Calculated properties

amorphous SiO<sub>2</sub> surface at a coverage of 4.1 OH per nm², N atom (in a molecule with no bond to the surface; bonded to 2 C and Zr; one of 3 alike) of intact adsorbed ZrCp(NMe2)3, coverage 0.69 per nm² by PBEsol ΔSCF on r2SCAN+rVV10 geometries (remark: not checked against measurements; one small patch, and a learned potential made the glass; the surface is metastable, as it has a lower form; at best metastable, as a reacted form is lower) => N 1s core-level binding-energy shift relative to N bonded to 2 C and Zr in gaseous ZrCp(NMe2)3, averaged over 3 such atoms 0.61 eV